[DFT (r2SCAN)] Ta₄CrMo [Amm2, No. 38]: density = 14.58 g/cm³, mean distance to the nearest neighbour = 2.669 Å, lattice constant a = 4.619 Å, lattice constant b = 3.195 Å, lattice constant c = 13.45 Å, mean distance from the Cr site to its 8 nearest neighbours = 2.726 Å
[DFT (r2SCAN)] Ba₂ZrNbO₆ [P4/mmm, No. 123]: density = 6.431 g/cm³, mean distance to the nearest neighbour = 2.227 Å, lattice constant a = 5.873 Å, lattice constant c = 4.153 Å, mean distance from the Zr site to its 6 nearest neighbours = 2.105 Å